Computed values

* polar o-HfO2 with 12.5% of the cations replaced by Eu and 3.12% of the O sites left vacant as compensation, stress-free, one quasi-random Hf28Eu4O62 cell: r²SCAN (remark: not checked against measurements) unit-cell parameter a 5.279 Å, cell length b 5.080 Å, unit-cell dimension along the c axis 5.137 Å
* BCl3 adsorbed on bare rutile SnO2(110), coverage 0.78 per nm², intact: r2SCAN+rVV10 (remark: not checked against measurements; depends on the slab's thickness; at best metastable, as a reacted form is lower in r2SCAN+rVV10) binding energy to the surface (negative if bound) -1.10 eV
* CCHCHCCC adsorbed on Al/Ir-terminated IrAl(110): optB88-vdW//rev-vdW-DF2 (remark: the same calculation in rev-vdW-DF2 missed its lab check) formation energy with CH4(g) and H2(g) as reference states 8.52 eV
* Cu self-diffusion along the Σ13 (431)[-111] symmetric tilt grain boundary in fcc Cu: RPBE (remark: the same calculation in r2SCAN missed its lab check) energy of formation of a Cu vacancy 0.13 eV, Cu self-interstitial formation energy 0.13 eV
* gaseous Cd(OH)⁺, cation of: hydroxocadmium: ωB97M-V//ωB97X-D3(BJ) ground state multiplicity M 1
* N dangling bond (backed by two Si) near the interface of Si3N4 on Si(111), 0.8 Å into the amorphous Si3N4 from interface 1: TASK (remark: one site in one model; the glass itself may hold the carrier; the same calculation in HSE06 missed its lab check) 0/-1 CTL with respect to the VBM of Si 0.01 eV
* gaseous WOCl4(AsH3), name: (arsine)tetrachlorooxotungsten: binary-encounter-Bethe (BEB) theory on Hartree-Fock orbitals with an ωB97M-V threshold (remark: not checked against measurements; Hartree-Fock's electronic state may differ from DFT's) electron-impact TICS at 100 eV 20.5 Å², electron-impact TICS at 200 eV 16.2 Å², electron-impact TICS at 500 eV 9.42 Å², electron-impact TICS at 1000 eV 5.69 Å²
* slab model of the orthorhombic Pca21 HfO2 (101) surface (free-standing, 8 cation layers), polar axis c, with 2 × (F⁻ added on the positive face and O replaced by F on the negative face) per 36 Å² cell: HSE06 on r2SCAN+rVV10 geometries (remark: not checked against measurements; it may have no barrier to the lower form; only metastable; the k-mesh can miss a band edge) electron affinity of the P+ face measured from the bulk E_C 2.10 eV, bulk-referenced electron affinity (negative polarization face) 1.53 eV
* transfer of one hydrogen atom from NH3* to the surface, leaving NH2*, on Ru(0001) initially covered with 1.3 Cp rings/nm², 1.59 nm² cell: rev-vdW-DF2 r(N···H) of the scissile bond in the transition structure 1.55 Å, imaginary frequency of the transition state (magnitude, rigid slab) 1152 cm-1, transition-state net Bader charge of the adsorbate -0.28 e, ZPE correction to the forward barrier -0.25 eV
* reaction Ir(acac)(CO)2(g) + 27/2 H2O2(g) → Ir(s) + 7 CO2(g) + 17 H2O(g), acac: acetylacetonate: RPBE//rev-vdW-DF2 (remark: this method missed its lab check, putting depositions too far uphill) reaction energy (electronic) -43.38 eV, free energy change of the reaction at 200 °C, 1 bar of each gas -49.67 eV, free energy change of the reaction at 300 °C, 1 bar of each gas -50.90 eV, free energy change of the reaction at 400 °C, 1 bar of each gas -52.11 eV
* W replacing Ga, with added H, close to the interface of the a-SiO2/a-InGaZnO4 heterostructure, model no. 2, 4.0 Å into the amorphous InGaZnO4 from interface 1: HSE (remark: one site in one model; includes a wider rearrangement of the stack; an unsure charge correction; not checked against measurements) E_bind (> 0 if bound) relative to interstitial H 5.0 Å into amorphous InGaZnO4, E_F at VBM (a-InGaZnO4) -0.48 eV, E_B, positive when bound, relative to interstitial H 5.0 Å deep in amorphous InGaZnO4, E_F at the centre of the amorphous InGaZnO4 gap -0.48 eV, E_b(H) referenced to H interstitial 5.0 Å inside a-InGaZnO4, bound > 0, E_F = E_C of a-InGaZnO4 -0.48 eV
* gas-phase reaction Hacac → CH3C(O)CHCCH2 + H2O, Hacac: acetylacetone (enol): PBE0-D3(BJ) transition-state imaginary frequency, given as a positive number 1334 cm-1, r(C···H) of the scissile bond in the transition structure 1.631 Å, r(C···O) of the scissile bond in the transition structure 1.56 Å, length of the forming O-H bond in the transition state 1.114 Å
* C6H6-covered Mo(111), 1.55 nm² cell: RPBE//rev-vdW-DF2 (remark: not checked against measurements; a forced packing, past saturation) integral adsorption energy per adsorbate at 3.2 nm⁻² (negative if bound) 0.56 eV
* NO(ads) on NiAl(110), mixed Al–Ni termination, 0.94 nm² cell: RPBE//rev-vdW-DF2 (remark: not checked against measurements) integral adsorption energy per adsorbate at 1.1 nm⁻² (negative if bound) -1.06 eV, integral adsorption energy per adsorbate at 2.1 nm⁻² (negative if bound) -1.00 eV, integral adsorption energy per adsorbate at 4.3 nm⁻² (negative if bound) -0.87 eV, integral adsorption energy per adsorbate at 5.3 nm⁻² (negative if bound) -0.84 eV, integral adsorption energy per adsorbate at 13.8 nm⁻² (negative if bound) -0.65 eV, integral adsorption energy per adsorbate at 14.9 nm⁻² (negative if bound) -0.56 eV
* wurtzite Al0.67Sc0.33N with Zn on 2.08% of the cation sites and Ti on 2.08% of the cation sites, stress-free, one quasi-random Al30Sc16TiZnN48 cell, single domain: r2SCAN+rVV10 (remark: not checked against measurements) C11 308 GPa, C12 152 GPa, C13 134 GPa, C33 200 GPa, C44 101 GPa
* β-Si3N4(0001) with 6.0 NH2/nm² and 6.0 NH/nm², band of the bend of NH bonded to two Si (mixed with the Si-N stretch of NH2 bonded to Si; the 3rd highest in wavenumber of 3 such; one mode per cell) at the reacting site after the step N-H* + SiMe2(NMe2)2 → N-SiMe2(NMe2)* + HNMe2, 1.5 nm² cell: GGA-PBEsol (remark: such values missed their lab check in r2SCAN+rVV10; the product may have lower forms) ω_harm 906 cm-1
* amorphous In-Zn oxide (In:Zn = 1:1), In atom (neighbours O at 2.08, 2.12, 2.15, 2.20 and 2.23 Å; H at 2.22 Å; nearest metal Zn at 2.93 Å; 2.22 Å from the defect) at interstitial H (charge 0; as H on metal; nearest metals Zn at 1.7 Å, In at 2.2 Å, Zn at 2.3 Å, In at 2.6 Å and Zn at 2.9 Å): HSE06 on r2SCAN geometries (remark: a learned potential made the glass; the structure isn't a minimum in HSE06; this method's Ga and In couplings were 30 to 70% too small in two measured radicals; the isotropic part lacks core polarization; this form is never the stable one in HSE06) isotropic hyperfine constant A_iso of ¹¹⁵In -188 MHz, ¹¹⁵In hyperfine interaction along the principal axis of weakest coupling -173 MHz, second-strongest principal hyperfine coupling to the indium-115 nucleus -195 MHz, principal hyperfine parameter A_ii of ¹¹⁵In (largest in magnitude) -196 MHz
* N-substituted 2H-WSe2 (P63/mmc, 6.25% of the Se sublattice, 2.0×10²¹ dopants/cm³), bulk layered crystal, periodic array of neutral dopants, at the undoped r2SCAN+rVV10 lattice, no spin-orbit coupling: r2SCAN on r2SCAN+rVV10 geometries (remark: not checked against measurements; its carriers are neither clearly free nor bound) CBM energy of the doped crystal relative to the pristine CBM, after alignment at the host cores 0.161 eV, fraction of spectral weight preserved at the conduction band edge 84 %, N share of the CB edge 0.6 %
* gas-phase dissociative electron attachment e⁻ + MgH(NEtMe) → MgH⁻ + NEtMe: PBE0-D3(BJ)//ωB97X-D3(BJ) (remark: not checked against measurements) thermodynamic threshold (T = 0 K) 1.98 eV
* N vacancy near the interface of Al0.25Ga0.75N strained in-plane to the GaN(0001) lattice, 4.2 Å into the GaN from interface 1, the Ga face, (0001), of GaN against Al0.25Ga0.75N, at a site bonded to 4 Ga: HSE (remark: one site in one model) net spin polarization N↑ − N↓ in charge state +2 1 μB, closest Ga–Ga distance across the vacancy at charge +2 3.51 Å, maximum Hirshfeld spin moment on a single atom (Ga), charge state +2 0.15 μB
* amorphous fluorinated silicon oxide (SiOF) with 7 at.% fluorine (simulation cell Si36F8O68), reaction Si-F + H2 → Si-H + HF of one molecule with one Si-F bond, at one 1.59 Å bond picked for a low transition state, with the attacked Si bonded to F at 1.59, O at 1.61, O at 1.61 and O at 1.61 Å, and the leaving F to 1 Si, in the product: r2SCAN+rVV10 (remark: the glass is a bond-switching model) r(Si_attacked–H_mol) for the molecule's attacking atom 1.47 Å
* gas-phase dissociative electron attachment e⁻ + toluene → Ph + CH3⁻: B2GP-PLYP-D3(BJ)//ωB97X-D3(BJ) (remark: not checked against measurements) thermodynamic threshold (T = 0 K) 4.40 eV
* the gas-phase dissociative ionization e⁻ + MoO2F → MoOF⁺ + O + 2 e⁻: CCSD(T)//ωB97X-D3(BJ) (remark: not checked against measurements; some of this molecule's thresholds have a large triples correction) thermodynamic threshold (T = 0 K) 14.87 eV
* Zr5AgPb3 in P6_3/mcm, r2SCAN structure: r2SCAN with spin–orbit coupling product of bulk resistivity and electron mean free path for current along a, with constant mean free path 45.4 ×10⁻¹⁶ Ω m², product of bulk resistivity and electron mean free path for current along c, with constant mean free path 10.8 ×10⁻¹⁶ Ω m², resistivity scaling figure of merit ρλ (constant-λ approximation, from orientation-averaged σ) 22.0 ×10⁻¹⁶ Ω m²